Calculated properties

Within r²SCAN+rVV10, an OsSbTe(100) slab (space group P21/c) is found to have an ionization energy of 5.00 eV. MnGa2 (space group P-1) (gap: HSE06, wavelength: 248, period: 100, width: 30, height: 150) was studied in r²SCAN, with independent particles, where its film's refractive index n at 248 nm equals 1.66 and its film's extinction coefficient k at 248 nm equals 3.13.